Calculated properties

We ran r2SCAN on HSE06 geometries on Tc on Si's site in 4H-SiC (P63mc) (4H polytype, charge 0, spin 1/2, on the quasi-cubic site of Si, about C1 symmetry) and found that its net spin magnetization summed over all C sites is 0.09 electrons, its net spin magnetization summed over all Si sites is 0.12 electrons and its net spin magnetization summed over all Tc sites is 0.80 electrons.